formula; symmetry; functional; result
Ni3PdCu; #12; r2SCAN; computed band gap Eg 0.00 eV
Sc3CoAl3Si2; #189; r2SCAN; "Drude plasma energy ħΩ_p 2.86 eV; root mean square (RMS) electron velocity on the Fermi surface 4.16 ×10⁵ m/s; ρ·λ 26.3 ×10⁻¹⁶ Ω m²; minimum plasma frequency 2.78 eV; ħω_p (max) 3.02 eV; best-axis ρλ 21.6 ×10⁻¹⁶ Ω m²"
KTl2VCl6; #148; HSE06; maximum absolute site-projected moment within V spheres 1.75 Bohr magnetons
fresnoite-type barium titanium germanate; #100; r2SCAN; "Ba 5p PDOS per atom integrated over occupied states 5.9; mean energy of the filled barium 5p states measured from the valence band edge -10.19 eV; Ti 3d PDOS per atom integrated over occupied states 2.0; mean energy of the filled titanium 3d states measured from the valence band edge -2.15 eV; Ge 4s PDOS per atom integrated over occupied states 0.5; mean energy of the filled germanium 4s states measured from the valence band edge -6.63 eV"
La3Ir3Si2; #62; r2SCAN; "Drude plasma energy ħΩ_p 1.30 eV; root mean square (RMS) electron velocity on the Fermi surface 1.50 ×10⁵ m/s; ρ·λ 49.3 ×10⁻¹⁶ Ω m²; minimum plasma frequency 0.95 eV; ħω_p (max) 1.45 eV; best-axis ρλ 41.3 ×10⁻¹⁶ Ω m²"
CmSbBr6; #5; r²SCAN+rVV10; local magnetic moment on Cm 6.74 Bohr magnetons
MgAlSi; #129; r2SCAN; "magnitude of e²qQ/h at the Al site 0.325 MHz; highest Al NQR frequency 0.097 MHz; EFG tensor eigenvalue Vzz for Si -0.62 ×10²¹ V/m²; asymmetry parameter of the electric field gradient at Si 0.00"
double perovskite Sr2CaIrO6; -; r2SCAN; separation of the two highest valence bands in the VBM spin channel 0.13 eV
As2Se3 (diarsenic triselenide); #163; r²SCAN+rVV10; "avg. Bader charge (As) 0.62 e; avg. Bader charge (Se) -0.41 e"
YbSnTeO6; P312; r2SCAN; Fermi-level density of states g(EF) in the presence of SOC 0.55 per eV per atom
C14H15NO5S; #9; r²SCAN+rVV10; "electron DOS mass mde 14 m₀; CB effective density of states at 300 K 1.3e+21 cm^-3; splitting between the lowest and second-lowest conduction bands 0.00 eV; effective mass of holes 4.4 m₀; density of states effective mass of holes 6.8 m₀; effective density of states in the valence band at 300 K 4.4e+20 cm^-3"
rhombohedral SmFeN; -; r2SCAN; "net magnetic moment excluding 4f moments 44.59 μB per formula unit; magnetisation excluding the 4f contribution 1.87 T; percent spin polarization at the Fermi level excluding 4f moments 8"